Simulation summary

formula  symmetry  case  functional  remark  result
L21 Rh$_2$MnSi  -  -  PBEsol+SOC  -  density of electronic states g(E) within roughly 0.2 eV on either side of the Fermi level 0.527 states/eV per atom; max. atomic spin moment m$_s$ 3.617 μ_B; largest single-atom μ$_{orb}$ (magnitude) 0.021 μ_B
Ca2Au4GaGe3  P-4m2  at 8 GPa  GGA-PBEsol  doubtful: the average over energy may be far from the value at the Fermi level itself, and can even change the other way  density of electronic states g(E) within roughly 0.2 eV on either side of the Fermi level 0.364 states/eV per atom
K2TlScCl6  P4/mmm  -  GGA-PBEsol  -  density of electronic states g(E) within roughly 0.2 eV on either side of the Fermi level 0.144 states/eV per atom
Ni3AgIn4  Im-3m  -  r²SCAN  -  density of electronic states g(E) within roughly 0.2 eV on either side of the Fermi level 0.365 states/eV per atom
IrPdBaSi$_2$  No. 119  -  GGA-PBEsol  -  density of electronic states g(E) within roughly 0.2 eV on either side of the Fermi level 0.595 states/eV per atom
Si$_2$CGe  No. 26  -0.5% (100) biaxial strain  GGA-PBEsol  -  density of electronic states g(E) within roughly 0.2 eV on either side of the Fermi level 0.080 states/eV per atom; elastic strain energy 0.675 meV per atom; average in-plane normal stress (+ tensile, − compressive) -1.465 GPa
Sn$_2$Cu$_5$Ag  No. 25  -  r²SCAN  -  density of electronic states g(E) within roughly 0.2 eV on either side of the Fermi level 0.239 states/eV per atom
RuTa$_2$Ge$_2$  No. 127  constrained to the Hf$_2$RuGe$_2$ lattice  BEEF-vdW  -  density of electronic states g(E) within roughly 0.2 eV on either side of the Fermi level 0.471 states/eV per atom